DFT results

Q: What does GGA-PBEsol give for SnMgS2 in I-42d?
A: The formation energy per atom is -0.73 eV atom⁻¹.